Computed values

- gaseous CH2=CHCN, name: acrylonitrile: PBE0-D3(BJ)//ωB97X-D3(BJ) vertical ionization energy 10.78 eV, adiabatic ionization energy (AIE) 10.53 eV
- β-gallium oxide, C<sub>O</sub> defect, charge +3, spin 1/2, on the O site with 3 Ga at a mean 1.91 Å, about C1 symmetry, nucleus: Ga with 4 O at 1.79 to 1.94 Å, 2.67 Å from the atom with the most spin: PBEsol on HSE06 geometries (remark: this charge is never the stable one; the isotropic part lacks core polarization) A<sub>iso</sub>(⁶⁹Ga) 76.0 MHz, axial hyperfine coupling constant b of ⁶⁹Ga (with A∥ = a + 2b) 5.44 MHz
- gallium- and tantalum-codoped Hf<sub>0.5</sub>Zr<sub>0.5</sub>O<sub>2</sub>, space group Pbcn (No. 60), cation-site fractions 12.5% Ga and 12.5% Ta, unstressed, disorder represented by a single Hf<sub>12</sub>Zr<sub>12</sub>Ga<sub>4</sub>Ta<sub>4</sub>O<sub>64</sub> quasirandom cell: r2SCAN+rVV10 (remark: not checked against measurements) shortest pseudocubic lattice parameter 4.884 Å, pseudocubic lattice parameter b<sub>pc</sub>, with a<sub>pc</sub> ≤ b<sub>pc</sub> ≤ c<sub>pc</sub> 5.135 Å, longest pseudocubic lattice constant 5.647 Å
- ordered In<sub>0.125</sub>Al<sub>0.875</sub>N (Cm, #8), Mo<sub>i</sub> defect, ordered phase of the alloy: DFT-HSE06 (remark: a lower state may be missing; less sure for a partly filled d or f shell; the host's gap may be too narrow; this method missed its lab check) transition level (3+/4+) above E<sub>v</sub> 0.65 eV, transition level (3+/4+) below E<sub>c</sub> 3.90 eV, triple donor level (2+/3+) above E<sub>v</sub> 1.75 eV, triple donor level (2+/3+) below E<sub>c</sub> 2.80 eV, double donor level (+/2+) above E<sub>v</sub> 2.67 eV, double donor level (+/2+) below E<sub>c</sub> 1.88 eV
- polar orthorhombic (Pca21) Hf0.5Zr0.5O2 with Ce on 6.25% of the cation sites, (001) film at +3% biaxial strain, one quasi-random Hf15Zr15Ce2O64 cell: r2SCAN+rVV10 effective CN of O 3.2, average bond length l<sub>av</sub> of O 2.158 Å
- a-Al<sub>2</sub>O<sub>3</sub> (7.2 OH/nm²), reaction O-[C4H12NSi]* + MoCp2H2 → O-MoH(C5H5)2* + [C4H12NSi]H (MoCp2H2 = bis(cyclopentadienyl)dihydridomolybdenum) at a full inhibitor layer of bis(dimethylamino)dimethylsilane (bound by SiMe2(NMe2)2 + H* → SiC4H12N* + C2H7N; 1.8 per nm²), less one molecule per cell,, supercell area of 1.11 nm²: HSE06-D3(BJ)//r2SCAN+rVV10 (remark: not checked against measurements; from a constrained structure, not a true saddle; one patch of a glass that a learned potential made; the slab has a lower form) transition-state energy referenced to the reactants at infinite separation 2.19 eV, activation barrier relative to the adsorbed state 3.43 eV
- cyclo[C(CHCH<sub>2</sub>)CHCHCHCH]* + O* → cyclo[C(CHCH)CHCHCHCH]* + OH* on Mo(110): r2SCAN+rVV10//rev-vdW-DF2 (remark: not checked against measurements) reaction energy with each species adsorbed separately 0.72 eV
- β-Ga<sub>2</sub>O<sub>3</sub>(-201) capped with amorphous SiO<sub>2</sub>, Ga atom (bonded to 4 O at 1.83 to 1.88 Å; 5.2 Å into the β-Ga2O3 from the interface) in a stack: r2SCAN ΔSCF on HSE06 geometries (remark: atoms' shifts narrowly missed their lab check; one small model of the interface) Ga 2p core-level shift (CLS) referenced to the mean binding energy within the β-phase Ga<sub>2</sub>O<sub>3</sub> 0.06 eV
- non-crystalline In-Zn oxide of metal composition In:Zn = 1:5, Zn atom (neighbours O at 1.93, 1.94, 2.04 and 2.10 Å; nearest metal Zn at 2.79 Å), defect-free quenched configuration #2: r2SCAN ΔSCF (remark: not checked against measurements; a learned potential made the glass) Zn 2p core-level shift (CLS) from the mean Zn binding energy in the pristine film 0.03 eV
- Pb on S's site in free-standing monolayer 2H-MoS2: rev-vdW-DF2 (remark: such values missed their lab check) acceptor level (-/0) above E<sub>v</sub> 1.36 eV, acceptor level (-/0) below E<sub>c</sub> 0.37 eV, Fermi-level position of the 0/-1 charge-state transition, with the vacuum level as zero -4.80 eV, double acceptor level (2-/-) above E<sub>v</sub> 2.31 eV, double acceptor level (2-/-) below E<sub>c</sub> -0.58 eV, Fermi-level position of the -1/-2 charge-state transition, with the vacuum level as zero -3.85 eV
- a-SiO<sub>2</sub> (4.1 OH/nm²), trichloro(cyclopentadienyl)hafnium adsorbed on a full inhibitor layer of acetic acid (bound by AcOH + OH* → C2H3O2* + H2O; 3.4 per nm²), lateral cell area 1.45 nm², under 10 Pa of gas: transition-state theory on rev-vdW-DF2//r2SCAN+rVV10 (remark: not checked against measurements; one patch of a glass that a learned potential made; the slab has a lower form; with estimated vibrations) log10 of the equilibrium fractional coverage by the intact molecule at 250 °C, ignoring reactions -8.4
- Ge-O bond-breaking step in wet etching of GeO<sub>2</sub> (modeled by the GeCl(OH)<sub>2</sub>-OGeH<sub>3</sub> cluster) by liquid water, associative mechanism, in pure water, 3 extra water molecules treated explicitly: ωB97M-V/SMD//B3LYP-D4 (remark: this method missed its lab check; the change with temperature is unreliable) ΔG‡ at 80 °C (maximum rise in G from the reactants or any prior minimum) 37.4 kJ/mol, log10 of the per-bond transition state theory rate in s⁻¹ at 80 °C in pure H2O 7.3, ΔG‡ at 160 °C (maximum rise in G from the reactants or any prior minimum) 50.9 kJ/mol, log10 of the per-bond transition state theory rate in s⁻¹ at 160 °C in pure H2O 6.8
- isolated slab with 6 metal-atom layers built from bulk ferroelectric Pca21 ZrO<sub>2</sub> in the (100) orientation, polar axis c, 1×2 cell, bare, doped with 1 Ti for Zr per 51 Å² cell, dopants in the second cation layer: r2SCAN+rVV10 (remark: not checked against measurements; the doped film is only metastable; the k-mesh can miss a band edge) E<sub>vac</sub> − E<sub>VBM</sub> at the surface closest to the dopants 7.56 eV, IP (far surface) 7.58 eV, χ (dopant-side surface) 4.12 eV, χ (surface far from the dopants) 4.14 eV, calculated E<sub>gap</sub> (counting any surface states) 3.44 eV
- an isolated pair of neutral In and Au atoms, lowest electronic state found, relative to the separate atoms: scalar-relativistic r2SCAN (remark: not checked against measurements) E<sub>int</sub> at R = 0.4 Å 8466.9 eV, E<sub>int</sub> at R = 0.45 Å 5899.5 eV, E<sub>int</sub> at R = 0.5 Å 4249.2 eV, E<sub>int</sub> at R = 0.6 Å 2364.1 eV, E<sub>int</sub> at R = 0.7 Å 1363.4 eV, E<sub>int</sub> at R = 0.8 Å 807.2 eV
- amorphous phase of In-Ga-Zn-O with 1:2:1 cation stoichiometry, O atom (bonded to 1 Ga and 3 Zn; 3.48 Å from the defect) at interstitial H (charge +1; as a hydroxyl; nearest metals Zn at 2.3 Å, Ga at 2.5 Å, In at 2.7 Å, Zn at 2.8 Å and Ga at 3.0 Å): LAK on r2SCAN geometries (remark: such values missed their lab check; a learned potential made the glass; includes a lasting rearrangement of the glass) NQCC C_Q for ¹⁷O 1.34 MHz
- O vacancy binding two H atoms in amorphous Ga-Zn-O (Ga:Zn = 1:1), mean value over the sites: HSE06 (relaxed in HSE06) + transition-state theory with r2SCAN prefactors (remark: a learned potential made the glass; not checked against measurements) base-10 logarithm of the transition-state-theory rate (per second) of the lowest-barrier H hop between metal neighbors, q = 0, 100 °C -0.3, base-10 logarithm of the transition-state-theory rate (per second) of the lowest-barrier H hop between metal neighbors, q = 0, 250 °C 3.6, base-10 logarithm of the transition-state-theory rate (per second) of the lowest-barrier H hop between metal neighbors, q = 0, 400 °C 5.8
- an isolated pair of neutral N and Hg atoms, lowest electronic state found, spin-unrestricted: scalar-relativistic MP2 (remark: unlike r2SCAN's) twice the total spin projection (2S_z) at 1.8 Å 1
- aqueous oxidation of the Si-Si bond of SiH2(OH)-SiH2PH2 (a cluster model of phosphorus-doped silicon) by H2O2, 3 extra explicit H2O, [etchant] = 1 M, multistep oxidation pathway: PBE0-D3(BJ)/SMD//B3LYP-D4 (remark: this method missed its lab check; in ωB97M-V/SMD it lies below a neighboring minimum, so is no barrier from that side) free energy of TS1 (Si–O formation with H transfer) relative to the isolated reactants at 25 °C 68.8 kJ/mol
- diamond cubic silicon, Fe<sub>Si</sub> defect, M<sub>tot</sub> = 3 μ_B at q = +1, M<sub>tot</sub> = 4 μ_B at q = 0: DFT-r2SCAN (remark: the spin is unsure; such energies were too low in their lab check) vertical emission energy for radiative electron capture at charge state +1 0.67 eV, vertical photoionisation energy for electron release from charge state 0 0.74 eV, vertical absorption energy for exciting a valence band electron to the defect at charge +1 0.10 eV
- transformation of H<sub>2</sub>O<sub>2</sub> plus Si(OH)<sub>4</sub> into H<sub>2</sub>O plus Si(OH)<sub>3</sub>(OOH) under aqueous conditions, undissociated solutes at 1 mol L⁻¹ in pure water, no explicit solvent molecules: ωB97M-V/SMD//B3LYP-D4 (remark: checked against only a few measurements) change in Gibbs energy on reaction at 25 °C 23.8 kJ/mol, electronic reaction energy 14.8 kJ/mol
- germanium-I, Nb<sub>Ge</sub> defect: r2SCAN with HSE06 band edges (remark: a charge may not be stable; a further charge may be stable; this method missed its lab check) lowest thermodynamically stable charge state -2 e
- the reactant complex of the gas-phase addition WOCl4 + N2H4 → W(NH2NH)(OH)Cl4, singlet: PBE0-D3(BJ)//ωB97X-D3(BJ) (remark: not checked against measurements) enthalpy change from the free reactants at 298 K -82.0 kJ/mol
- TiCl<sub>4</sub>(g) + 2 Si<sub>2</sub>H<sub>6</sub>(g) → TiSi<sub>2</sub>(s) + 2 SiCl<sub>2</sub>(g) + 6 H<sub>2</sub>(g): r2SCAN+rVV10//rev-vdW-DF2 (remark: this method missed its lab check, putting depositions too far uphill) reaction energy from total electronic energies 2.93 eV, Gibbs reaction energy at 200 °C, all gases at 1 bar each -0.06 eV, Gibbs reaction energy at 300 °C, all gases at 1 bar each -0.61 eV, Gibbs reaction energy at 400 °C, all gases at 1 bar each -1.18 eV
- InGaZnO<sub>4</sub> (amorphous, low density, 4.75 g/cm³), In atom (neighbours O at 2.01, 2.05, 2.06 and 2.06 Å; nearest metal Ga at 3.16 Å; 3.16 Å from the defect) at an O vacancy (charge +1; the missing O was bonded to 1 In and 1 Ga; nearest metals Ga at 1.9 Å, In at 1.9 Å, In at 3.2 Å, Zn at 3.5 Å and Zn at 3.9 Å): DFT-r2SCAN (remark: not checked against measurements; a learned potential made the glass; this method's Ga and In couplings were 30 to 70% too small in two measured radicals; the isotropic part lacks core polarization; this form is never the stable one in HSE06) A<sub>iso</sub>(¹¹⁵In) -22.0 MHz, principal ¹¹⁵In hyperfine coupling constant of least magnitude -21.3 MHz, principal value of A(¹¹⁵In) with the second-largest magnitude -21.8 MHz, ¹¹⁵In hyperfine coupling tensor principal component (largest in magnitude) -22.9 MHz